At the SevenNet-0 (machine-learned potential) level, ordered Ga$_{0.5}$Al$_{0.5}$As$_{0.5}$P$_{0.5}$ (Cm) shows a formation energy per atom of -0.49 eV atom⁻¹.

According to SevenNet-0 (machine-learned potential), V$_5$CrSi$_2$ (P$\bar{4}$m2) has a formation energy per atom of -0.48 eV atom⁻¹.